Simulation summary

Formula  Space group  System  Theory  Remark  Result
Si3C2Sn  P3m1  -  rev-vdW-DF2  -  formation energy 0.15 eV per atom
Hf3ZrO8  C222  -  r²SCAN  doubtful  hole mass (harmonic mean over directions) 1.901 m_e
ReMoO6  Pmm2  -4.5% uniaxial deformation along [010]  GGA-PBE  -  density of states within about 0.2 eV of the Fermi level 0.167 states/eV per atom
Cu3GeO4  Cm  on the lattice of Sn3GeO4  LDA  -  density of states within about 0.2 eV of the Fermi level 0.690 states/eV per atom